First-principles data

Compound; Symmetry; System; Method; Remark; Result
ZnF/W(110); -; -; rev-vdW-DF2; some starts fell apart, so it may be short-lived; "net adsorbate charge (Bader partitioning of the electron density) -0.47 e; ΔWF on adsorption, 1.14 nm² per adsorbate -0.18 eV; highest harmonic wavenumber of the adsorbate 394 1/cm"
antipolar orthorhombic (Pbca) HfO2 with Si on 6.25% of the cation sites; -; clamped to the polar phase's (001) plane at +3% biaxial strain, in its own lowest orientation, one quasi-random Hf30Si2O64 cell; HSE06 on r2SCAN+rVV10 geometries; not checked against measurements; calculated energy gap (counting any defect levels) 5.59 eV
non-crystalline Al₂O₃ with 7.2 surface OH groups per square nanometer; -; "trimethylgallium adsorbed on a full inhibitor layer of (dimethylamino)trimethylsilane (bound by SiMe3(NMe2) + H* → SiC3H9* + C2H7N; 2.7 per nm²), lateral cell area: 1.11 nm²"; transition-state theory on r2SCAN+rVV10; "not checked against measurements; one patch of a glass that a learned potential made; the slab has a lower form; with estimated vibrations"; "E_a(molecular desorption, 250 °C) in the Arrhenius rate law 0.50 eV; lg(A/s⁻¹) for desorption of the undissociated molecule, T = 250 °C 16.1; log10 of the rate coefficient for molecular desorption in s⁻¹ at 150 °C 10.2; log10 of the rate coefficient for molecular desorption in s⁻¹ at 250 °C 11.3; log10 of the rate coefficient for molecular desorption in s⁻¹ at 350 °C 12.1"
structurally rearranged model of a-Si₃N₄ with F and NH species; -; one impact of a neutral 25 eV Ar atom, incident along the normal, aimed at a point 0.1 Å from the middle of the widest gap between the top atoms, on a line that passes 0.24 Å from H 1.7 Å below the top and 0.37 Å from N 2.5 Å below the top, slab at 0 K; r2SCAN molecular dynamics; "the total energy wasn't well conserved; one trajectory, not a mean; a learned potential made the glass"; "maximum E_recoil over all Si atoms of the slab 1.41 eV; maximum E_recoil over all N atoms of the slab 8.28 eV; maximum E_recoil over all F atoms of the slab 0.63 eV; maximum E_recoil over all H atoms of the slab 3.60 eV"
gas-phase reaction Sn(NEt2)2 → Sn(NEt2) + NEt2; -; -; ωB97M-V//PBE0-D3(BJ); not checked against measurements; "BDE at 298 K 240.1 kJ/mol; reaction Gibbs free energy at 298 K and 1 bar 181 kJ/mol; reaction Gibbs free energy at 500 K and 1 bar 140 kJ/mol; reaction Gibbs free energy at 700 K and 1 bar 99 kJ/mol"
P on S's site in free-standing monolayer 2H-WS2; -; -; r2SCAN+rVV10; -; charge state with the lowest formation energy at midgap E_F -1 e
orthorhombic NiSi; Pnma, No. 62; MnP-type cell with c > a > b, balanced biaxial tensile strain in (001), normal direction unconstrained; r²SCAN; not well converged with the k-mesh, so an early peak may not be real; "average biaxial true stress at 10% equibiaxial strain 16.0 GPa; average biaxial true stress at 11.2% equibiaxial strain 16.2 GPa; average biaxial true stress at 11.7% equibiaxial strain 16.2 GPa; average biaxial true stress at 12% equibiaxial strain 16.2 GPa; average biaxial true stress at 12.5% equibiaxial strain 15.7 GPa; average biaxial true stress at 13% equibiaxial strain 14.5 GPa"
overlayer of CN on Si-terminated MnP-type RhSi(011) (axes b < a < c); -; simulation cell of 1.58 nm² in the surface plane; optB88-vdW//rev-vdW-DF2; "not checked against measurements; the surface itself rearranges"; "mean formation energy per adsorbate at 7.6 per nm², referenced to CH₄(g), NH₃(g) and H₂(g) 2.55 eV; mean formation energy per adsorbate at 10.7 per nm², referenced to CH₄(g), NH₃(g) and H₂(g) 2.79 eV"
N adatom on H-terminated Si(111) (one H per top-layer Si atom); -; adsorbate density 0.87 nm^-2; r2SCAN+rVV10; "not checked against measurements; at best metastable, as a reacted form is lower in r2SCAN+rVV10; a bond of the surface opens"; "electronic adsorption energy ΔE_ads, exothermic negative -4.00 eV; adsorption energy with respect to 1/2 N₂(g) 0.80 eV"
loss of Cl⁻ from HfH₃Cl on gas-phase electron attachment to leave neutral HfH₃; -; -; r2SCAN-D4//ωB97X-D3(BJ); not checked against measurements; thermodynamic threshold energy at 0 K 2.04 eV
polar orthorhombic (Pca21) HfO2 with Sr on 6.25% of the cation sites and compensating vacancies on 3.12% of the O sites; -; (001) film at 0% biaxial strain, one quasi-random Hf30Sr2O62 cell, single domain, axis 1 the long one and 3 along the polarization as counted from fluorite; GGA-PBEsol; not checked against measurements; "second-order elastic constant C44 85 GPa; second-order elastic constant C55 76 GPa; second-order elastic constant C66 105 GPa"
ZB GaAs; -; arsenic-site boron (BAs), charge state -2, free-carrier scattering neglected, defect concentration 1 × 10²⁰ cm⁻³; r2SCAN + T-matrix and Boltzmann transport; "this method missed its lab check on dopants that give free carriers; the defect's scattering is probably a little low"; κ_L (300 K, defect IFC perturbation only) 34.5 W m-1 K-1
amorphous InGaZnO₄; -; "O atom (bonded to 2 In, 1 Ga and 1 Zn; 2.99 Å from the defect) at an O vacancy holding two H (charge +2; as one H on metal and a hydroxyl; the missing O was bonded to 3 In and 1 Zn; nearest metals Zn at 1.7 Å, In at 2.2 Å, In at 2.3 Å, In at 2.5 Å and Zn at 3.0 Å)"; HSE06 on r2SCAN geometries; "such values missed their lab check; a learned potential made the glass"; ¹⁷O NMR quadrupolar coupling parameter C_Q 3.09 MHz
Si-H cleavage reaction between the F⁻ anion and silicon in aqueous media (cluster model: SiH(SiH₃)₂-H); -; explicit solvation by 3 further H2O, 1 mol dm⁻³ etchant, by an associative mechanism; DLPNO-CCSD(T)/CBS//B3LYP-D4 plus ωB97M-V/SMD solvation; this method missed its lab check; "Gibbs free energy of the reactant complex relative to the separated reactants at 25 °C 37.1 kJ/mol; ΔG_TS1 relative to the sum of the isolated reactants (Si–F bond making, T = 25 °C) 77.3 kJ/mol; ΔG(INT) vs. separated reactants (adduct, 25 °C) 63.6 kJ/mol; G_rel of the second TS (Si–H bond rupture with H transfer, 25 °C, zero at the isolated reactants) 127.8 kJ/mol; ΔG_PC relative to isolated reactants (T = 25 °C) 0.3 kJ/mol"
aqueous SiH(GeH₃)(SiH₃)-GeH₃ + F⁻ reaction (Si–Ge cleavage, SiGe cluster model); -; explicit solvation by 3 further H2O, 1 mol dm⁻³ etchant, by an associative mechanism; ωB97M-V/SMD//B3LYP-D4; "this method missed its lab check; the change with temperature is unreliable; ωB97M-V's barriers for Ge and SiGe are far above those from measured etch rates"; "free energy of activation ΔG_act (80 °C, max. rise from reactants or any prior minimum) 105.6 kJ/mol; log10 of the reaction rate per bond in 1/s from the Eyring equation at 80 °C with 1 M etchant -2.7"
bare Cu(111); -; "MoO2Cl2 adsorbed on a full inhibitor layer of acetic acid (bound by AcOH → C2H3O2* + ½ H2; 6.7 per nm²), 1.48 nm² cell, gas at 10 Pa"; transition-state theory on rev-vdW-DF2//r2SCAN+rVV10; "not checked against measurements; with estimated vibrations"; lg θ_eq for molecular adsorption at 400 °C, with no reactions considered -10.1
gaseous GaH3(NCMe)⁺; -; doublet, cation of: (acetonitrile)trihydridogallium; ωB97X-D3(BJ); -; "Hirshfeld atomic charge of Ga 0.57 e; least positive Hirshfeld partial charge on a single terminal hydrogen at the gallium center -0.05 e; highest Hirshfeld charge on a terminal H atom bonded to the central Ga 0.04 e; Hirshfeld charge on the acetonitrile ligand 0.41 e; Hirshfeld N_α − N_β for the Ga atom 0.33; lowest Hirshfeld spin on a single terminal H at the Ga centre -0.01"
amorphous indium-zinc oxide (2:1 In:Zn); -; "In atom (bonded to 5 O; 2.97 Å from the defect) at interstitial H (charge -1; as H on metal; nearest metals In at 1.9 Å, In at 1.9 Å, In at 3.0 Å, In at 3.1 Å and In at 3.4 Å)"; HSE06 on r2SCAN geometries; "such values missed their lab check, which had only other elements; a learned potential made the glass; the structure isn't a minimum in HSE06; usually not the lowest form at this charge; the sign means little, as η is near 1"; ¹¹⁵In C_Q -153 MHz
clean Mo(110) surface; -; diethylzinc adsorbed, lateral cell area: 1.12 nm²; r2SCAN+rVV10; -; "shift in the slab cell's dipole moment caused by adsorption (positive end towards vacuum counted as positive) 0.31 e Å; ΔΦ_ads -0.52 eV; zero-point correction to the adsorption energy, ΔE_ZPE -0.05 eV; entropy change upon adsorption within the harmonic approximation, T = 250 °C, p = 1 bar -173 J/(mol K)"
a-SiCN:H with 39 at.% H (modeled as Si₃₆N₂₂C₂₈H₅₄); -; reaction Si-CH3 + NH3 → Si-NH2 + CH4 of one molecule with one Si-CH3 bond, one bond chosen as representative, 1.87 Å long, coordination 2 N + 2 C at the attacked Si and 3 H + 1 Si at the leaving C, angles to the bond at that C 107°, 111°, 115°; rev-vdW-DF2 on r2SCAN+rVV10 geometries; "the same calculation in r2SCAN+rVV10 missed its lab check on reaction energies; the glass is a bond-switching model"; reaction energy E_rxn (w.r.t. the isolated molecule and bare glass, by-product outgassed, negative if downhill) -0.67 eV
dissociation of adsorbed cyclo[C(CC)CCC(CH₂)CHCH] into cyclo[C(CC)CCC(CH)CHCH]* and H* on Ru(101̄5); -; -; harmonic transition-state theory on rev-vdW-DF2; this method missed its lab check on barriers; "lg(k_fwd/s⁻¹) at 200 °C 6.0; lg(k_fwd/s⁻¹) at 300 °C 7.2; lg(k_fwd/s⁻¹) at 400 °C 8.1; log10 of the backward rate constant in site⁻¹ s⁻¹ at 300 °C and unit coverages 8.2"
tetragonal TiAl₃; I4/mmm, No. 139; one N atom captured by the Ti monovacancy; r²SCAN; not checked against measurements; "log10 of the vacancy-to-host-atom ratio at which half of the nitrogen is trapped at 100 °C -3.2; log10 of the vacancy-to-host-atom ratio at which half of the nitrogen is trapped at 400 °C -2.2; log10 of the vacancy-to-host-atom ratio at which half of the nitrogen is trapped at 800 °C -1.7"
AlH2(iPr-amd) adsorbed on Al-terminated θ-CuAl2(001); -; iPr-amd: N,N'-diisopropylacetamidinate; rev-vdW-DF2; -; "change in zero-point energy upon adsorption 0.01 eV; net adsorbate charge (Bader partitioning of the electron density) -1.86 e; ΔWF on adsorption, 1.83 nm² per adsorbate -0.65 eV; highest harmonic wavenumber of the adsorbate 3026 1/cm"
a free-standing (001) film of 6 cation layers cut from anatase (I41/amd) TiO2; -; bare; r2SCAN+rVV10; not checked against measurements; "average metal–oxygen bond distance for surface O bonded to 2 cations 1.97 Å; mean Bader charge of 2-coordinate oxygen at the surface -1.10 e; average metal–oxygen bond distance for surface O bonded to 3 cations 1.94 Å; mean Bader charge of 3-coordinate oxygen at the surface -1.19 e"